Computed values

We ran r2SCAN+rVV10 on a neutral Te vacancy in Ag3Sb4Te8 in C2/m and found that its vacancy-induced change in total magnetic moment is 0.00 μB.

We ran DFT-r2SCAN on a neutral Al vacancy in LaPt2Al3 in C2/m and found that its vacancy-induced change in total magnetic moment is 0.00 μB.

We ran r2SCAN+rVV10 on a neutral vacant cadmium site (Va_Cd) in BeCd4Te5 in I-4 and found that its vacancy-induced change in total magnetic moment is 0.99 μB.

When a neutral vacant selenium site (Va_Se) in ScGeSe3 in R-3 is calculated with r2SCAN+rVV10, the vacancy-induced change in total magnetic moment is 0.00 μB.

We ran r2SCAN+rVV10 on a neutral vacant bismuth site (Va_Bi) in Bi2RhCa in Cmcm and found that its vacancy-induced change in total magnetic moment is 0.00 μB.

When a neutral vacant titanium site (Va_Ti) in NbTi2Si in Cmcm is calculated with DFT-PBEsol, the vacancy-induced change in total magnetic moment is 0.00 μB.

When a neutral vacant nitrogen site (Va_N) in orthorhombic magnesium silicon nitride in Pna21 is calculated with DFT-r2SCAN, the vacancy-induced change in total magnetic moment is 1 μB.

When a neutral vacant indium site (Va_In) in In2NbTi3N2 in P3m1 is calculated with DFT (LDA), the vacancy-induced change in total magnetic moment is 0.00 μB.

When a neutral vacant palladium site (Va_Pd) in Ga3Pd7 in C2/m is calculated with DFT-r2SCAN, the vacancy-induced change in total magnetic moment is 0.00 μB.

We ran r2SCAN+rVV10 on a neutral Zn vacancy in Zn3TeSe2 in Cc and found that its vacancy-induced change in total magnetic moment is 0.81 μB.

We ran DFT-r2SCAN on a neutral vacant nitrogen site (Va_N) in NbMgN2 in P63/mmc and found that its vacancy-induced change in total magnetic moment is 1.53 μB.

When a neutral vacant nitrogen site (Va_N) in Zr5ScN4 in C2/m is calculated with DFT-r2SCAN, the vacancy-induced change in total magnetic moment is 0.00 μB.